First-principles data

Q: What does r2SCAN + spin-orbit coupling give for holes in monoclinic CaZnAs in C2/m (remark: The undoped crystal's own electrons and holes change the coefficient by 10 μV/K or more up to 10¹⁸ per cm³ at 600 K and up to 10¹⁹ at 900 K, and the second set's often at heavier doping and lower temperature too. Those values hang on the gap, and on giving electrons and holes the same relaxation time. r2SCAN usually makes a gap too narrow. HSE06 gives these bands a gap of 0.77 eV)?
A: The Seebeck coefficient at 300 K (doping 1e+18 per cm³) is 484 μV/K, the Seebeck coefficient at 300 K (doping 1e+19 per cm³) is 287 μV/K, the Seebeck coefficient at 300 K (doping 1e+20 per cm³) is 108 μV/K and the Seebeck coefficient at 300 K (doping 1e+21 per cm³) is 33 μV/K.

Task: estimate the r2SCAN + spin-orbit coupling result for n-type carriers in rhombohedral ScInS$_2$ in R$\bar{3}$m (remark: The undoped crystal's own electrons and holes change the coefficient by 10 μV/K or more up to 10¹⁸ per cm³ at 600 K and up to 10¹⁹ at 900 K, and the second set's often at heavier doping and lower temperature too. Those values, of which some even have their sign reversed, hang on the gap, and on giving electrons and holes the same relaxation time. r2SCAN usually makes a gap too narrow. HSE06 gives these bands a gap of 0.82 eV).
Answer: Seebeck coefficient at 300 K (doping 1e+18 per cm³) -576 μV/K, Seebeck coefficient at 300 K (doping 1e+19 per cm³) -379 μV/K, Seebeck coefficient at 300 K (doping 1e+20 per cm³) -190 μV/K and Seebeck coefficient at 300 K (doping 1e+21 per cm³) -65 μV/K